DFT results

| Compound | Symmetry | Case | Functional | Remark | Result |
|---|---|---|---|---|---|
| ordered Hf0.5Zr0.5O2 | No. 7 | oxygen vacancy next to substitutional magnesium on the hafnium site, on the O site with 2 Hf + 1 Zr neighbours at a mean 2.11 Å, net spin 1 μB at charge +1 and 0 μB at charge 0 | HISS | one charge is never the lowest (negative U); the host itself traps this carrier about as well; this method missed its lab check | (0/+) thermodynamic transition level above the valence band edge 1.28 eV; (0/+) thermodynamic transition level below the conduction band edge 5.21 eV |
| adsorption of CHF3 on fluorinated anatase TiO2(101) bearing 5.2 terminal and 5.2 bridging F per nm² | - | coverage 0.86 per nm², intact | r2SCAN+rVV10 | - | closest nonbonded contact between adsorbate F and surface Ti 3.62 angstrom; maximum change in C–F bond length upon adsorption 0.009 angstrom; maximum change in C–H bond length upon adsorption -0.001 angstrom |
| diamond (carbon) | - | substitutional beryllium atom next to a substitutional beryllium atom, charge 0, spin 1, about C3v symmetry, nucleus: C with 4 C at 1.54 to 1.55 Å, 2.46 Å from the atom with the most spin, mean of 3 alike | r2SCAN on HSE06 geometries | - | spin-up minus spin-down electron count in the atom's Voronoi cell 0.024 electrons |
| Se-doped monoclinic Hf0.5Zr0.5O2 (P21/c) with Se on 1.56% of anion sites | - | stress-free, one quasi-random Hf16Zr16O63Se cell | HSE06 on r2SCAN+rVV10 geometries | not checked against measurements | HOMO energy relative to the polar Pca2_1 phase, anion-aligned 0.17 eV; ΔE_CBM vs polar Pca21 phase (anion alignment) -0.07 eV |
| amorphous multicomponent oxide with In, Ga and Zn cations in a mole ratio of 1:3:6 | - | O atom (of those within 4 Å) whose 1s level changes most at an O vacancy holding one H (charge -1; with two electrons trapped on metals) | LAK on r2SCAN geometries | such values missed their lab check; a learned potential made the glass; some sites may ionize in a larger cell; some sites aren't minima in HSE06; some sites include a lasting rearrangement of the glass; most sites are probably less stable than at charge +1 | absolute value of C_Q(¹⁷O), averaged over 31 sites 3.23 MHz; ¹⁷O C_Q magnitude (min of 31 sites) 0.95 MHz; maximum magnitude of the ¹⁷O quadrupolar coupling constant C_Q over 31 sites 5.51 MHz; standard deviation (1σ) of the magnitude of the ¹⁷O quadrupolar coupling constant C_Q over 31 sites 1.34 MHz; 4-site mean of the magnitude of C_Q = eQV_zz/h for O-17 bound to 2 Ga and 1 Zn 4.28 MHz; 6-site mean of the magnitude of C_Q = eQV_zz/h for O-17 bound to 1 Ga and 2 Zn 4.39 MHz |
| the second transition state in the aqueous cleavage of the Si-O bond of Si(OSiH3)3-OH (a cluster model of SiO2) by water (helped by F⁻) | - | 3 further explicit waters, etchant at 1 mol/L, associative path; at this point: 2 H transfers | ωB97M-V/SMD//B3LYP-D4 | - | WBI of the Si–O bond to the leaving group 0.50; intrinsic atomic orbital (IAO) charge on the Si center 1.86 e; IAO charge on the leaving O -0.82 e |
| niobium mononitride (NbN) | No. 187 | vacancy-mediated beryllium diffusion, on N's site, paired with a vacancy of N | optB86b-vdW on r2SCAN geometries | the same calculation in r2SCAN missed its lab check | activation energy of diffusion at a fixed vacancy concentration 2.63 eV |
| osmium (Os) | No. 194 | vacancy-mediated magnesium diffusion, on Os's site, paired with a vacancy of Os | r2SCAN | not checked against measurements | Em in the (001) plane 3.21 eV; Em (3D), upper bound 3.31 eV; peak energy of the highest impurity–vacancy exchange step, measured from the most strongly bound impurity–vacancy pair 1.03 eV; solute–vacancy binding energy (positive = attractive) 0.39 eV |